Simulation summary

DFT-PBE run on CuAl2 [C2/m] finished: minimum interatomic distance = 2.637 Å
DFT-PBE run on Sn6Ge3PbSi2 [C2] finished: minimum interatomic distance = 2.639 Å
DFT-PBEsol run on Al2Si2O7 [C2/c] finished: minimum interatomic distance = 1.598 Å
DFT-PBE run on ordered Hf0.5Ti0.5O2 [P21/m] finished: minimum interatomic distance = 1.756 Å
DFT-PBE run on TeSe [C2] finished: minimum interatomic distance = 2.633 Å
DFT-PBEsol run on NbLaBa2O6 [C2/m] finished: minimum interatomic distance = 1.997 Å
DFT-r2SCAN run on wolframite TaInO4 [P2/c] finished: minimum interatomic distance = 1.891 Å
DFT-PBE run on Ga2Al3 [C2/m] finished: minimum interatomic distance = 2.850 Å